Computed values

With MACE-MPA-0 (machine-learned potential), we obtain for La2AgP2O (C2/m, #12) a lowest ω_opt(Γ) (< 0 if imaginary) of 40.67 cm-1.
With DFT-PBEsol, we obtain for Pb2MgSnSe4 (P2/m, #10) (+2.25% strain along [010], no Poisson relaxation) a lowest ω_opt(Γ) (< 0 if imaginary) of 33.83 cm-1.
With DFT-r2SCAN, we obtain for RbVCl6 (F-43m) a lowest ω_opt(Γ) (< 0 if imaginary) of 28.46 cm-1.
Calculations on ZnMn2SnO6 (R3, #146) with DFT-r2SCAN yield a lowest ω_opt(Γ) (< 0 if imaginary) of 124.5 cm-1.
With vdW-DF-C09, we obtain for hcp Au (P63/mmc) a lowest ω_opt(Γ) (< 0 if imaginary) of 49.12 cm-1.
With HSE12, we obtain for Sn4CGe3 (P-4m2, #115) a lowest ω_opt(Γ) (< 0 if imaginary) of 50.51 cm-1.
Calculations on Sn3Mg3S5Te (P3m1) with DFT-PBEsol yield a lowest ω_opt(Γ) (< 0 if imaginary) of -27.93 cm-1.
Calculations on InMoO4F (C2/m) with DFT-r2SCAN (remark: doubtful: two programs disagree under PBEsol) yield a lowest ω_opt(Γ) (< 0 if imaginary) of 11.52 cm-1.
With DFT-PBEsol, we obtain for Nb2Ta2CN3 (Pm) a lowest ω_opt(Γ) (< 0 if imaginary) of 158.2 cm-1, a λ of 0.254 and an electron mean free path (EMFP) at 300 K of 7.631 nm.
Calculations on WFe3 (Pm-3m, #221) with DFT-HSE06 (remark: doubtful: the cell isn't fully relaxed) yield a lowest ω_opt(Γ) (< 0 if imaginary) of 186.4 cm-1.
With DFT-r2SCAN, we obtain for Ca2PF (Pmmn, #59) ((001) plane strained biaxially by +3%, remaining dimensions unchanged) a lowest ω_opt(Γ) (< 0 if imaginary) of 83.57 cm-1.
With DFT-PBEsol, we obtain for Ge3Si2C (I-4m2, #119) a lowest ω_opt(Γ) (< 0 if imaginary) of 86.19 cm-1.